Simulation summary

Compound, Symmetry, Functional, Average nearest-neighbor distance around Bi (CN = 3) [Å], Average nearest-neighbor distance around Sb (CN = 3) [Å]
BiSb3In4O12, #6, r2SCAN, 2.200, 2.041
Bi3SbIn4O12, Pm, r2SCAN, 2.225, 2.052